monoclinic AgTiO(AsO<sub>4</sub>) (C2/c) by r2SCAN -> Bader volume averaged over Ag sites 17.8 Å³, Bader volume averaged over Ti sites 6.9 Å³, Bader volume averaged over As sites 7.5 Å³, Bader volume averaged over O sites 13.3 Å³
orthorhombic InGa<sub>3</sub> (Cmcm) by r2SCAN -> small-sphere absorption in water over the 400–700 nm range 3.5 μm²/μm³, small-sphere absorption in water over the 700–1350 nm range 1.2 μm²/μm³
rhombohedral Sc<sub>3</sub>Co<sub>7</sub>Ga<sub>2</sub> (R-3m) by r2SCAN -> maximum sphere-projected spin moment 1.86 μB
monoclinic Ca<sub>2</sub>Ag<sub>2</sub>Ge (C2/c) by r2SCAN -> imaginary part of the interband dielectric function at 0.5 eV 28, imaginary part of the interband dielectric function at 0.75 eV 29, imaginary part of the interband dielectric function at 1 eV 34, imaginary part of the interband dielectric function at 1.25 eV 36, imaginary part of the interband dielectric function at 1.5 eV 32, imaginary part of the interband dielectric function at 2 eV 21
tetragonal SrCaCuO<sub>2</sub>Br<sub>2</sub> (I4mm) by r2SCAN+rVV10 -> formation energy per atom -2.21 eV/atom
monoclinic BiBrCl<sub>2</sub> (Cm) by r2SCAN+rVV10 -> hole DOS effective mass 3.1 m_0, 300 K effective density of valence-band states N<sub>V</sub> 1.4e+20 cm^-3, energy offset between the first and second valence bands 0.05 eV
cubic FeRhIrGa (F-43m) by r2SCAN -> magnetic moment on the iron atom 3.40 μB, magnetic moment on the rhodium atom 0.66 μB, magnetic moment on the iridium atom 0.60 μB
CaLa4Mg (P4/mmm) by r2SCAN -> net magnetic moment μ 0.00 μ_B/atom